DFT results

Calculations on the (1 1 0) facet of Ag$_{3}$In$_{2}$Sn$_{2}$ [#12] (9.0 Å thick film) with HSE06 yield a density of states N(E) averaged over approximately E$_{F}$ ± 0.2 eV of 0.307 states/eV per atom.
Calculations on the (311) surface of ScRh3 [Pm-3m] (5.8 Å film) with HISS yield a density of states N(E) averaged over approximately E$_{F}$ ± 0.2 eV of 0.522 states/eV per atom.
With r2SCAN, we obtain for the (0 0 1) facet of filled β-Mn-type Mo$_{3}$NPd$_{2}$ (5.1 Å thick film) a density of states N(E) averaged over approximately E$_{F}$ ± 0.2 eV of 0.973 states/eV per atom.
Calculations on the (10$\bar{1}$1) facet of TaTi$_{2}$ [#191] (4.5 Å thick film) with PBEsol (remark: doubtful: the cells may differ in a second way, such as a distortion that only some of them made, so their differences needn't come from the stated change) yield a density of states N(E) averaged over approximately E$_{F}$ ± 0.2 eV of 1.823 states/eV per atom.
Calculations on a (100) film of PdZrSb2 (about 8 Å thick (on the ordered crystal's own axes)) with HSE06 yield a density of states N(E) averaged over approximately E$_{F}$ ± 0.2 eV of 0.468 states/eV per atom.
Calculations on the (10$\bar{1}$0) facet of IrRu$_{5}$ [#189] (8.1 Å thick film) with r2SCAN yield a density of states N(E) averaged over approximately E$_{F}$ ± 0.2 eV of 1.389 states/eV per atom.
With MS1, we obtain for the (1 1 0) facet of AgBaPdSr [#216] (16.2 Å thick film) a density of states N(E) averaged over approximately E$_{F}$ ± 0.2 eV of 0.668 states/eV per atom.
Calculations on the (10$\bar{1}$0) facet of AuInSc [#189] (4.4 Å thick film) with HSE06 yield a density of states N(E) averaged over approximately E$_{F}$ ± 0.2 eV of 0.685 states/eV per atom.
With PBEsol, we obtain for the (0 0 1) facet of AsTaTe [#71] (19.3 Å thick film) a density of states N(E) averaged over approximately E$_{F}$ ± 0.2 eV of 0.603 states/eV per atom.
With PBEsol, we obtain for the (11-20) surface of Pd2Ga2Al [P-3m1] (8.4 Å film) (remark: doubtful) a density of states N(E) averaged over approximately E$_{F}$ ± 0.2 eV of 0.410 states/eV per atom.
With HSE06, we obtain for the (10$\bar{1}$0) facet of Cu$_{3}$Ni$_{3}$Ti$_{2}$ [#155] (9.8 Å thick film) a density of states N(E) averaged over approximately E$_{F}$ ± 0.2 eV of 0.394 states/eV per atom.
With N12, we obtain for the (100) surface of Sc3Se2S [Immm] (9.4 Å film) a density of states N(E) averaged over approximately E$_{F}$ ± 0.2 eV of 0.708 states/eV per atom.
With HSE06, we obtain for the (1 0 0) facet of EuRhSi$_{3}$ [#107] (4.2 Å thick film) a density of states N(E) averaged over approximately E$_{F}$ ± 0.2 eV of 0.356 states/eV per atom, a spin polarization near E$_{F}$ of 10.68 % and a highest spin magnetic moment among all atomic sites of 6.914 μB.
With HISS, we obtain for the (11$\bar{2}$0) facet of CaNbO$_{3}$ [#161] (8.3 Å thick film) a density of states N(E) averaged over approximately E$_{F}$ ± 0.2 eV of 0.254 states/eV per atom.
Calculations on the (1 1 0) facet of Ba$_{2}$Cd [#139] (8.9 Å thick film) with r2SCAN+SOC yield a density of states N(E) averaged over approximately E$_{F}$ ± 0.2 eV of 1.095 states/eV per atom.
With PBEsol, we obtain for ReO$_{3}$ (rhenium trioxide) [#191] a density of states N(E) averaged over approximately E$_{F}$ ± 0.2 eV of 0.195 states/eV per atom and a ⟨v$_{F}$⟩ of 7.513 10⁵ m/s.
With PBEsol+SOC, we obtain for BaPdAs [P-6m2] a density of states N(E) averaged over approximately E$_{F}$ ± 0.2 eV of 0.669 states/eV per atom and a ⟨v$_{F}$⟩ of 4.212 10⁵ m/s.
With PBEsol, we obtain for the (1 1 0) facet of Ag$_{8}$ScZn$_{2}$ [#12] (11.9 Å thick film) a density of states N(E) averaged over approximately E$_{F}$ ± 0.2 eV of 0.429 states/eV per atom.
With r2SCAN, we obtain for the (0 0 1) facet of Fe$_{4}$P$_{2}$Sc [#136] (8.8 Å thick film) a density of states N(E) averaged over approximately E$_{F}$ ± 0.2 eV of 0.687 states/eV per atom, a spin polarization near E$_{F}$ of -37.92 % and a highest spin magnetic moment among all atomic sites of 2.651 μB.
With HISS, we obtain for the (100) surface of Mg5LaY2 [I4/mmm] (10.6 Å film) a density of states N(E) averaged over approximately E$_{F}$ ± 0.2 eV of 0.843 states/eV per atom.
Calculations on the (1 1 0) facet of AgCa$_{5}$Pd$_{4}$ [#123] (9.9 Å thick film) with optB88-vdW yield a density of states N(E) averaged over approximately E$_{F}$ ± 0.2 eV of 0.365 states/eV per atom.
Calculations on the (1 0 0) facet of Au$_{2}$Pd$_{3}$Sn$_{2}$ [#12] (9.0 Å thick film) with SOGGA yield a density of states N(E) averaged over approximately E$_{F}$ ± 0.2 eV of 0.414 states/eV per atom.
With HSE06, we obtain for the (1 1 0) facet of CsCl-type thorium monoantimonide (10.8 Å thick film) a density of states N(E) averaged over approximately E$_{F}$ ± 0.2 eV of 0.671 states/eV per atom.
With optB86b-vdW, we obtain for a slab cut parallel to the (001) plane of GeTi (t ≈ 9 Å, outermost Ti atoms replaced with Hf) a density of states N(E) averaged over approximately E$_{F}$ ± 0.2 eV of 0.395 states/eV per atom.